{"formula": "Hg₆Si₂O₇", "case": "Zn_Hg defect (site 2 of 2) in a sheet, Zn doping level: 16.7%", "xc": "HSE06@PBE", "E_vac − E_CBM [eV]": 3.2}
{"formula": "HfTiO₄", "sg": "P2₁", "case": "(001)-oriented surface, 10.1 Å thick", "xc": "DFT-PBEsol", "E_vac − E_CBM [eV]": 1.8}
{"formula": "WSeTe", "sg": "Pnnm", "case": "sheet, 2 layers", "xc": "HSE06@PBE", "E_vac − E_CBM [eV]": 3.3}
{"formula": "In₂GaP₂As", "sg": "Imm2", "case": "(010)-oriented surface, 18.3 Å thick", "xc": "DFT-PBE", "E_vac − E_CBM [eV]": 4.0}
{"formula": "BaSnS₂", "sg": "P2₁/c", "case": "(010)-oriented surface, 18.7 Å thick", "xc": "DFT-PBE", "E_vac − E_CBM [eV]": 2.1}
{"formula": "rock-salt KF", "case": "(001)-oriented surface, 10.8 Å thick", "xc": "PBE+D3(BJ)", "E_vac − E_CBM [eV]": 0.8}
{"formula": "BaHgO₂", "sg": "R3̄m", "case": "(112̄0)-oriented surface, 4.2 Å thick", "xc": "PBEsol+D3(BJ)", "E_vac − E_CBM [eV]": 1.0}
{"formula": "c-BP", "case": "(110)-oriented surface, 11.2 Å thick", "xc": "WC", "E_vac − E_CBM [eV]": 5.2}
{"formula": "Mg₃ZnO₄", "sg": "R3̄m", "case": "(112̄0)-oriented surface, 4.5 Å thick", "xc": "DFT-PBEsol", "E_vac − E_CBM [eV]": 3.6}
{"formula": "Sb₂S₃", "sg": "Pnma", "case": "two-dimensional structure, 2L", "xc": "DFT (LDA)", "E_vac − E_CBM [eV]": 4.3}
{"formula": "corundum-type In₂O₃", "sg": "R3̄c", "case": "(0001)-oriented surface, 9.7 Å thick", "xc": "revPBE+D3(BJ)", "E_vac − E_CBM [eV]": 4.8, "expt.": "In2O3 (Ia-3): electron affinity = 4.45 eV"}
{"formula": "Ge2BiSbTe5", "sg": "Cm", "case": "(010) surface, 6.2 Å film", "xc": "DFT-PBE", "E_vac − E_CBM [eV]": 3.8}
{"formula": "InAlAsSb", "sg": "R3m", "case": "(112̄0)-oriented surface, 6.5 Å thick", "xc": "DFT-PBE", "E_vac − E_CBM [eV]": 4.7}
{"formula": "PbZnO2", "sg": "P21/m", "case": "(010) surface, 9.2 Å film", "xc": "DFT-PBEsol", "remark": "doubtful: the cells may differ in a second way, such as a distortion that only some of them made, so their differences needn't come from the stated change", "E_vac − E_CBM [eV]": 2.9}
{"formula": "InGaSeTe", "case": "two-dimensional structure", "xc": "WC", "remark": "doubtful", "E_vac − E_CBM [eV]": 4.3}
{"formula": "SnGeSeTe", "sg": "R3m", "case": "(112̄0)-oriented surface, 8.4 Å thick", "xc": "DFT-PBEsol", "E_vac − E_CBM [eV]": 4.1}
{"formula": "Sr₂HfTiO₆", "sg": "I4/m", "case": "(100)-oriented surface, 5.5 Å thick", "xc": "DFT (LDA)", "E_vac − E_CBM [eV]": 2.1}
{"formula": "Ca₂Zn₂S₃Se", "sg": "P3m1", "case": "(112̄0)-oriented surface, 6.3 Å thick", "xc": "DFT-PBE", "E_vac − E_CBM [eV]": 2.8}
{"formula": "YSc₂InN₄", "sg": "I4̄m2", "case": "(100)-oriented surface, 6.9 Å thick", "xc": "DFT-PBEsol", "E_vac − E_CBM [eV]": 2.9}
{"formula": "lime (CaO)", "case": "(110)-oriented surface, 6.8 Å thick", "xc": "DFT-r2SCAN", "E_vac − E_CBM [eV]": 1.1, "expt.": "CaO (Fm-3m): electron affinity = 1 eV"}
{"formula": "YScAlN₃", "sg": "P3m1", "case": "(112̄0)-oriented surface, 4.8 Å thick", "xc": "DFT-r2SCAN", "E_vac − E_CBM [eV]": 2.6}
{"formula": "In2GaAl2P5", "sg": "R3m", "case": "(11-20) surface, 6.0 Å film", "xc": "DFT-r2SCAN", "E_vac − E_CBM [eV]": 4.8}
{"formula": "CaBe₂As₂", "sg": "P3̄m1", "case": "(112̄0)-oriented surface, 5.7 Å thick", "xc": "DFT (LDA)", "E_vac − E_CBM [eV]": 3.7}
{"formula": "Pb2STe", "sg": "C2/m", "case": "(010) surface, 11.0 Å film", "xc": "DFT-PBE", "E_vac − E_CBM [eV]": 4.2}